Q: What does HSE06 give for a silicon–yttrium defect pair (Si_{Al}–Y_{Al}) in wurtzite AlN (space group P6_3mc) (charge 0, spin 1/2, about C1 symmetry, nucleus: Al with 4 N at 1.87 to 1.90 Å, 3.13 Å from the atom with the most spin) (remark: the isotropic part lacks core polarization)?
A: The smallest-magnitude principal value of the ²⁷Al hyperfine tensor is 31.8 MHz, the intermediate-magnitude principal component of A(²⁷Al) is 32.2 MHz and the largest-magnitude principal value of the ²⁷Al hyperfine tensor is 37.5 MHz.